| crystal | system | functional | remark | result |
|---|---|---|---|---|
| two-atom system of uncharged Cs and Lu in free space | head-on approach along the lowest potential curve found, at the stated c.m. energy | scalar-relativistic CCSD(T) | not checked against measurements; less sure, as one determinant describes the pair poorly | r_min at 3 eV 2.341 Å |
| two-atom system of uncharged Se and Rh in free space | head-on approach along the lowest potential curve found, at the stated c.m. energy | scalar-relativistic r2SCAN | not checked against measurements | r_min at 1000 eV 0.636 Å; r_min at 3000 eV 0.4592 Å |
| two-atom system of uncharged Se and Pd in free space | head-on approach along the lowest potential curve found, at the stated c.m. energy | scalar-relativistic PBE0 | not checked against measurements | r_min at 1 eV 1.774 Å; r_min at 3 eV 1.700 Å; r_min at 10 eV 1.550 Å; r_min at 30 eV 1.356 Å; r_min at 100 eV 1.114 Å; r_min at 300 eV 0.888 Å |
| an isolated pair of neutral Ni and Hf atoms | lowest electronic state found, head-on collision, by centre-of-mass energy | scalar-relativistic CCSD(T) | not checked against measurements; lacks spin-orbit coupling, which matters here; less sure, as one determinant describes the pair poorly | r_min at 3 eV 1.599 Å; r_min at 10 eV 1.450 Å |
| two-atom system of uncharged Sc and Xe in free space | head-on approach along the lowest potential curve found, at the stated c.m. energy | scalar-relativistic ωB97M-V | not checked against measurements | r_min at 1000 eV 0.613 Å; r_min at 3000 eV 0.4248 Å |
| two-atom system of uncharged Br and I in free space | head-on approach along the lowest potential curve found, at the stated c.m. energy | scalar-relativistic ωB97M-V | not checked against measurements | r_min at 1000 eV 0.685 Å; r_min at 3000 eV 0.4807 Å |
| free pair of neutral iron atoms | head-on approach along the lowest potential curve found, at the stated c.m. energy | scalar-relativistic PBE0 | not checked against measurements | r_min at 1000 eV 0.514 Å; r_min at 3000 eV 0.3597 Å |
| an isolated pair of neutral Zn and Ge atoms | lowest electronic state found, head-on collision, by centre-of-mass energy | scalar-relativistic ωB97M-V | not checked against measurements | r_min at 1000 eV 0.569 Å; r_min at 3000 eV 0.3963 Å |
| an isolated pair of neutral Se and Mo atoms | lowest electronic state found, head-on collision, by centre-of-mass energy | scalar-relativistic LDA | not checked against measurements | r_min at 1000 eV 0.625 Å; r_min at 3000 eV 0.4508 Å |
| two-atom system of uncharged Ta and Au in free space | head-on approach along the lowest potential curve found, at the stated c.m. energy | scalar-relativistic ωB97M-V | not checked against measurements; lacks spin-orbit coupling, which matters here | r_min at 1 eV 2.001 Å; r_min at 3 eV 1.902 Å; r_min at 10 eV 1.717 Å; r_min at 30 eV 1.498 Å; r_min at 100 eV 1.237 Å; r_min at 300 eV 1.004 Å |
| two-atom system of uncharged Mg and Br in free space | head-on approach along the lowest potential curve found, at the stated c.m. energy | scalar-relativistic LDA | not checked against measurements | r_min at 3000 eV 0.3116 Å |
| two-atom system of uncharged C and Hg in free space | head-on approach along the lowest potential curve found, at the stated c.m. energy | scalar-relativistic Hartree-Fock | not checked against measurements | r_min at 1 eV 1.847 Å; r_min at 3 eV 1.656 Å; r_min at 10 eV 1.399 Å; r_min at 30 eV 1.143 Å; r_min at 100 eV 0.878 Å; r_min at 300 eV 0.667 Å |
| two-atom system of uncharged B and Te in free space | head-on approach along the lowest potential curve found, at the stated c.m. energy | scalar-relativistic MP2 | not checked against measurements | r_min at 1000 eV 0.4066 Å; r_min at 3000 eV 0.2562 Å |
| an isolated pair of neutral Mg and In atoms | lowest electronic state found, head-on collision, by centre-of-mass energy | scalar-relativistic CCSD(T) | not checked against measurements | r_min at 1000 eV 0.520 Å; r_min at 3000 eV 0.3499 Å |
| two-atom system of uncharged La and Hg in free space | head-on approach along the lowest potential curve found, at the stated c.m. energy | scalar-relativistic r2SCAN | not checked against measurements; r2SCAN's free La atom has a configuration that isn't the lowest in CCSD(T) | r_min at 1 eV 2.410 Å; r_min at 3 eV 2.198 Å; r_min at 10 eV 1.897 Å; r_min at 30 eV 1.603 Å; r_min at 100 eV 1.292 Å |
| an isolated pair of neutral Lu and Au atoms | lowest electronic state found, head-on collision, by centre-of-mass energy | scalar-relativistic r2SCAN | not checked against measurements | r_min at 1 eV 1.922 Å; r_min at 3 eV 1.849 Å; r_min at 10 eV 1.691 Å; r_min at 30 eV 1.482 Å; r_min at 100 eV 1.223 Å; r_min at 300 eV 0.993 Å |